An O atom (neighbours In at 2.09 Å (which has 4 O), In at 2.16 Å (6 O), In at 2.17 Å (6 O), In at 2.39 Å (6 O)) in amorphous InGaZnO4 (cooled at 3 K/ps) (defect-free, quenched sample 3) was studied in HSE06 ΔSCF on r2SCAN geometries (remark: not checked against measurements; a learned potential made the glass), where its core-level O 1s binding-energy shift (relative to its element's mean in the defect-free film) equals -0.42 eV.